| crystal | system | functional | remark | result |
|---|---|---|---|---|
| hydroxylated monoclinic HfO2(-111), with 2.3 terminal OH and 2.3 bridging OH per nm² | band of the Hf-O stretch of OH bonded to Hf (mixed with the torsion of OH bonded to Hf; 3 modes per cell) at the reacting site before the step O-H* + HfI4 → O-HfI3* + HI, 1.3 nm² cell | PBEsol | not checked against measurements; less sure, as it couples to atoms that were held; rough, from few k-points | in-plane infrared intensity Ix + Iy per cell 180 km/mol |
| amorphous InGaZnO₄ with 6.9 OH/nm² | band of the antisymmetric W-F stretch of F bonded to W (mixed with the W-O stretch of OH bonded to Ga and W; the lower in wavenumber of 2 such; one mode per cell) at the reacting site after the step O-WF5* + H2O → O-WF4(OH)* + HF (earlier: WF6 binds at O-H and loses F as HF), simulation cell of 1.2 nm² | rev-vdW-DF2 | not checked against measurements; one small patch, and a learned potential made the glass; the product may have lower forms | IR intensity per cell with the field normal to the surface 0.1 km/mol |
| β-Si₃N₄(0001) covered with NH₂ (6.0 nm⁻²) and NH (6.0 nm⁻²) | band of the Ru-C stretch of CH bonded to two C and Ru (mixed with the skeletal bend at CH bonded to two C and Ru; one mode per cell) at the reacting site after the step Ru(chd)(CO)3 → Ru(chd)(CO)2* + CO (chd = 1,3-cyclohexadiene), simulation cell of 1.5 nm² | PBEsol | not checked against measurements; the product may have lower forms | IR intensity per cell with the field normal to the surface 0.2 km/mol |
| Si(100)-(2×1), with one H on each dimer atom | band of the C-C stretch of CH bonded to two C and Hf (mixed with the bend of CH bonded to two C and Hf; the 2nd highest in wavenumber of 3 such; 5 modes per cell) at the reacting site after the step Si-H* + Hf(MeCp)2Me(OMe) → Si-Hf(MeCp)2(OMe)* + CH4, 1.2 nm² cell | PBEsol | not checked against measurements; the product may have lower forms; rough, from few k-points | in-plane infrared intensity Ix + Iy per cell 21 km/mol |
| hydroxylated α-Al2O3(0001), with 15.3 bridging OH per nm² | band of the bend of OH bonded to two Al (the highest in wavenumber of 3 such; 5 modes per cell) at the reacting site before the step Ru(dmbd)(CO)3 → Ru(dmbd)(CO)2* + CO (dmbd = 2,3-dimethylbutadiene), 1.4 nm² cell | r²SCAN+rVV10 | not checked against measurements | IR intensity per cell with the field normal to the surface 37 km/mol |
| amorphous SiO₂ with 4.1 OH/nm² | band of the symmetric Si-C stretch of CH3 bonded to Si (one mode per cell) at the reacting site before the step O-H* + O-SiMe2(NMe2)* → (O)2SiMe2* + HNMe2 (earlier: SiMe2(NMe2)2 binds at O-H and loses NMe2 as HNMe2), simulation cell of 1.5 nm² | PBEsol | not checked against measurements; one small patch, and a learned potential made the glass; less sure, as it couples to atoms that were held; rough, from few k-points | in-plane infrared intensity Ix + Iy per cell 140 km/mol |
| bare ruthenium (0001) substrate | band of the Ru-C stretch of CH bonded to two C and Ru (mixed with the skeletal bend at CH bonded to two C and Ru; the lower in wavenumber of 2 such; 2 modes per cell) at the reacting site after the step RuCp2 → Ru(C5H5)* + C5H5*, simulation cell of 1.0 nm² | PBEsol | not checked against measurements; the product may have lower forms | IR intensity per cell with the field normal to the surface 0.1 km/mol |
| bare Rh(111) | band of the C-C stretch of CH bonded to two C and Rh (mixed with the skeletal bend at Rh bonded to two C and 9 Rh; the lower in wavenumber of 2 such; one mode per cell) at the reacting site before the step C5H5* + H* → CpH (earlier: CpH dissociates at a bond to H), 1.0 nm² cell | r²SCAN+rVV10 | not checked against measurements | IR intensity per cell with the field normal to the surface 0.9 km/mol |
| clean h-La₂O₃(0001) surface | band of the rock of CH3 bonded to N (the 2nd highest in wavenumber of 4 such; 2 modes per cell) at the reacting site after the step SiMe3(NMe2) → SiMe3* + NMe2*, simulation cell of 1.2 nm² | r²SCAN+rVV10 | not checked against measurements; the product may have lower forms | IR intensity per cell with the field normal to the surface 4.8 km/mol |
| bare buckled-dimer Ge(100)-p(2×2) surface | band of the Ge-O stretch of O bonded to Ge and Mo (one mode per cell) at the reacting site after the step MoO2Cl* → MoO2* + Cl* (earlier: MoO2Cl2 dissociates at its bond to Cl), simulation cell of 1.3 nm² | r²SCAN+rVV10 | not checked against measurements; the product may have lower forms | IR intensity per cell with the field normal to the surface 13 km/mol |
| bare tungsten (110) substrate | band of the skeletal bend at C bonded to O and three W (mixed with the W-C stretch of C bonded to O and three W; skeletal bend at W bonded to C, O and 10 W; one mode per cell) at the reacting site after the step Ru(dmbd)(CO)3 → Ru(dmbd)(CO)2* + CO* (dmbd = 2,3-dimethylbutadiene), simulation cell of 1.1 nm² | rev-vdW-DF2 | not checked against measurements; the product may have lower forms | IR intensity per cell with the field normal to the surface 0.0 km/mol |
| bare molybdenum (110) substrate | band of the bend of CH bonded to two C and two Mo (the 7th highest in wavenumber of 7 such; 3 modes per cell) at the reacting site before the step C5H5* → C5H4* + H* (earlier: Cp is adsorbed alone), simulation cell of 1.1 nm² | PBEsol | not checked against measurements | IR intensity per cell with the field normal to the surface 6.1 km/mol |